First-principles data

Hf [P63/mmc], O trapped at a vacancy, O next to 5 Hf | r2SCAN+rVV10 on rescaled r2SCAN geometries (remark: not checked against measurements; a site further from the vacancy may bind it more) | vacancy trapping energy of interstitial oxygen neglecting zero-point energy (positive when trapping is favorable) 0.06 eV | trapping energy of interstitial oxygen at the vacancy (positive if trapping is favourable, including r2SCAN zero-point energy) 0.06 eV
cubic trinickel silicide [Pm-3m], oxygen trapped by the nickel vacancy, O with 1 Si and 2 Ni neighbors | r2SCAN+rVV10 on rescaled r2SCAN geometries (remark: not checked against measurements) | vacancy trapping energy of interstitial oxygen neglecting zero-point energy (positive when trapping is favorable) 1.50 eV | trapping energy of interstitial oxygen at the vacancy (positive if trapping is favourable, including r2SCAN zero-point energy) 1.54 eV
cubic rhodium aluminide [Pm-3m], oxygen trapped by the aluminum vacancy, O coordinated by 4 Al and 1 Rh, one Rh displaced from its lattice site onto the Al sublattice | PBEsol on rescaled r2SCAN geometries (remark: not checked against measurements) | vacancy trapping energy of interstitial oxygen neglecting zero-point energy (positive when trapping is favorable) 0.56 eV | trapping energy of interstitial oxygen at the vacancy (positive if trapping is favourable, including r2SCAN zero-point energy) 0.57 eV
cubic iridium [Fm-3m], O–vacancy complex, O coordinated by 3 Ir | r2SCAN (remark: not checked against measurements) | vacancy trapping energy of interstitial oxygen neglecting zero-point energy (positive when trapping is favorable) 2.00 eV | ZPE-corrected binding energy of interstitial oxygen to the vacancy (positive for attraction) 2.03 eV
trigonal ditantalum nitride [P-31m], oxygen trapped by the tantalum vacancy, O with 5 Ta and 2 N neighbors | r2SCAN (remark: not checked against measurements) | vacancy trapping energy of interstitial oxygen neglecting zero-point energy (positive when trapping is favorable) 1.54 eV | ZPE-corrected binding energy of interstitial oxygen to the vacancy (positive for attraction) 1.53 eV
cubic platinum dialuminide [Fm-3m], oxygen trapped by the platinum vacancy, O coordinated by 3 Al | RPBE on rescaled r2SCAN geometries (remark: not checked against measurements; a lower, broken-up form of the interstitial isn't counted) | vacancy trapping energy of interstitial oxygen neglecting zero-point energy (positive when trapping is favorable) 2.16 eV | trapping energy of interstitial oxygen at the vacancy (positive if trapping is favourable, including r2SCAN zero-point energy) 2.17 eV
hexagonal AlCTi2 [P63/mmc], oxygen trapped by the titanium vacancy, O coordinated by 3 Ti, one Al displaced from its lattice site onto the Ti sublattice | r2SCAN (remark: not checked against measurements; the lone vacancy reconstructs, with one Al atom moved from its own site to a site of Ti) | vacancy trapping energy of interstitial oxygen neglecting zero-point energy (positive when trapping is favorable) 0.68 eV | ZPE-corrected binding energy of interstitial oxygen to the vacancy (positive for attraction) 0.68 eV
orthorhombic dinickel silicide [Pnma], oxygen trapped by the silicon vacancy, O with 1 Si and 4 Ni neighbors | r2SCAN+rVV10 on rescaled r2SCAN geometries (remark: not checked against measurements) | vacancy trapping energy of interstitial oxygen neglecting zero-point energy (positive when trapping is favorable) 0.76 eV | trapping energy of interstitial oxygen at the vacancy (positive if trapping is favourable, including r2SCAN zero-point energy) 0.74 eV
tetragonal niobium trialuminide [I4/mmm], oxygen trapped by the niobium vacancy, O coordinated by 4 Al | RPBE on rescaled r2SCAN geometries (remark: not checked against measurements) | vacancy trapping energy of interstitial oxygen neglecting zero-point energy (positive when trapping is favorable) 1.85 eV | trapping energy of interstitial oxygen at the vacancy (positive if trapping is favourable, including r2SCAN zero-point energy) 1.85 eV
orthorhombic titanium disilicide [Fddd], oxygen trapped by the titanium vacancy, O coordinated by 2 Si | r2SCAN+rVV10 on rescaled r2SCAN geometries (remark: not checked against measurements) | vacancy trapping energy of interstitial oxygen neglecting zero-point energy (positive when trapping is favorable) 1.62 eV | trapping energy of interstitial oxygen at the vacancy (positive if trapping is favourable, including r2SCAN zero-point energy) 1.63 eV
IrSi [Pnma], O trapped at a vacancy of Ir, O next to 2 Si and 1 Ir | r2SCAN+rVV10 on rescaled r2SCAN geometries (remark: not checked against measurements) | vacancy trapping energy of interstitial oxygen neglecting zero-point energy (positive when trapping is favorable) 2.41 eV | trapping energy of interstitial oxygen at the vacancy (positive if trapping is favourable, including r2SCAN zero-point energy) 2.42 eV
cubic cobalt monosilicide [P213], oxygen trapped by the silicon vacancy, O with 1 Si and 3 Co neighbors | r2SCAN (remark: not checked against measurements) | vacancy trapping energy of interstitial oxygen neglecting zero-point energy (positive when trapping is favorable) 2.09 eV | ZPE-corrected binding energy of interstitial oxygen to the vacancy (positive for attraction) 2.12 eV